DFT results

- intermetallic BaTiBi3 (space group P6_3/mmc), Ca replacing Ba (CaBa), 1-in-6 replacement: r2SCAN meta-GGA substitution energy E_sub 1.24 eV
- Cd5Hg3Se4Te4 (space group Pm), As replacing Te (AsTe) (site 1 of 4), 1-in-8 replacement: r2SCAN meta-GGA substitution energy E_sub 1.57 eV
- Sc5Si3 (space group P63/mcm), Hf substituting for Sc (8-fold site), 1 in 30: GGA-PBEsol substitution energy E_sub 0.17 eV
- hP12-tungsten diboride (space group P6_3/mmc), Te replacing B (TeB) (site 2 of 3), 1-in-32 replacement: r2SCAN meta-GGA substitution energy E_sub 10.60 eV
- Sr2AgGeSi2 (space group Fmmm), Al replacing Si (AlSi), 1-in-8 replacement: GGA-PBEsol substitution energy E_sub 0.50 eV
- Cd5Zn2Se7 (space group Cm), As substituting for Se (site 1 of 7), 1 in 21: r2SCAN meta-GGA substitution energy E_sub 2.16 eV
- InSbSnS (space group R3m), Hg replacing In (HgIn), 1-in-8 replacement: PET-OMAD-S (machine-learned potential) substitution energy E_sub 0.44 eV
- Sc2Pd9Te (space group P4/mmm), P substituting for Te, 1 in 4: r2SCAN meta-GGA (remark: doubtful) substitution energy E_sub -0.57 eV
- calcium iridium oxide (Ca5Ir3O12) (space group P-62m), Cd replacing Ca (CdCa) (6-fold site), 1-in-10 replacement: mBEEF (remark: doubtful: it includes the strain energy of another functional's geometry) substitution energy E_sub 4.72 eV
- HfGe4SiN8 (space group R3m), O replacing N (ON) (next to 1 Si), 1-in-32 replacement: MACE-MPA-0 (machine-learned potential) substitution energy E_sub -2.94 eV
- kesterite CZGeS, P replacing Zn (PZn), 1-in-5 replacement: r2SCAN+rVV10 (remark: doubtful: it includes the strain energy of another functional's geometry) substitution energy E_sub 3.94 eV
- C15 ZrMo2, Sc replacing Zr (ScZr), 1-in-8 replacement: GGA-PBEsol substitution energy E_sub 0.36 eV
- calcium iridium oxide (Ca4IrO6) (space group R-3c), Al replacing Ir (AlIr), 1-in-4 replacement: PET-OMat-S (machine-learned potential) substitution energy E_sub -5.28 eV
- indium sulfide (In5S8) (space group I-4m2), Cd replacing In (CdIn) (4-fold site), 1-in-10 replacement: PET-OMAD-S (machine-learned potential) substitution energy E_sub 1.19 eV
- LaPS (space group Pnma), Ge replacing P (GeP), 1-in-8 replacement: optB88-vdW (remark: doubtful: it includes the strain energy of another functional's geometry) substitution energy E_sub 0.96 eV
- barium rhodium boride (BaRh3B2) (space group P6/mmm), Fe replacing Rh (FeRh), 1-in-18 replacement: r2SCAN meta-GGA substitution energy E_sub 1.85 eV
- SnSi2As4 (space group P-42m), Al replacing Sn (AlSn), 1-in-4 replacement: PET-OMat-S+D3(BJ) (machine-learned potential) substitution energy E_sub -0.42 eV
- Cr (space group Im-3m), Sb substituting for Cr, 1 in 32: r2SCAN meta-GGA substitution energy E_sub 1.20 eV
- Cu3PSe4 (space group Pmn21), Pd substituting for Cu (site 1 of 2), 1 in 12: vdW-DF3-opt1 (remark: doubtful: it includes the strain energy of another functional's geometry) substitution energy E_sub 0.48 eV
- Mn2Ta2O7 (space group C2/m), P substituting for Ta, 1 in 6: GGA-PBEsol (remark: not the ground state) substitution energy E_sub 1.58 eV
- intermetallic Sc3ZnGa2 (space group P-3m1), Sn replacing Ga (SnGa) (site 2 of 3), 1-in-12 replacement: PET-OMat-S (machine-learned potential) substitution energy E_sub 0.14 eV
- In5Al2As7 (space group I-4m2), Hg substituting for In (site 1 of 3), 1 in 10: DFT-LDA (remark: doubtful: it includes the strain energy of another functional's geometry) substitution energy E_sub 1.07 eV
- KCuH2 (space group I-42d), Mg substituting for Cu, 1 in 8: GGA-PBEsol substitution energy E_sub 1.30 eV
- SnSeTe, Fe substituting for Sn in a sheet, 1 in 8: rev-vdW-DF2 substitution energy E_sub -0.11 eV
- indium gallium aluminum arsenide (InGa3Al4As8) (space group Cm), Ge replacing As (GeAs) (site 5 of 8), 1-in-24 replacement: MACE-MPA-0 (machine-learned potential) substitution energy E_sub 1.43 eV
- intermetallic LaPd6Bi (space group P4/mmm), Sn replacing Bi (SnBi), 1-in-4 replacement: BLYP (remark: doubtful: it includes the strain energy of another functional's geometry) substitution energy E_sub -0.91 eV
- C15 NbCr2 (space group Fd-3m), In replacing Nb (InNb), 1-in-8 replacement: PET-OMAD-S (machine-learned potential) substitution energy E_sub 0.53 eV
- BaSb2B2O7 (space group R32), As replacing Sb (AsSb), 1-in-8 replacement: GGA-PBEsol substitution energy E_sub -0.11 eV
- rubidium indium bismuth iodide (Rb2InBiI6) (space group R3), Br replacing I (BrI) (site 2 of 2), 1-in-24 replacement: r2SCAN+D4 substitution energy E_sub -0.40 eV
- intermetallic LiZr3 (space group I4/mmm), W replacing Li (WLi), 1-in-8 replacement: SevenNet-l3i5 (machine-learned potential) substitution energy E_sub 0.59 eV
- cesium platinum phosphide (Cs2PtP2) (space group C2/c), Se replacing P (SeP), 1-in-12 replacement: SOGGA11 (remark: doubtful: it includes the strain energy of another functional's geometry) substitution energy E_sub -0.06 eV
- rhombohedral barium metatitanate (space group R3m), Ru replacing Ti (RuTi), 1-in-9 replacement: PET-OMat-S (machine-learned potential) substitution energy E_sub 6.73 eV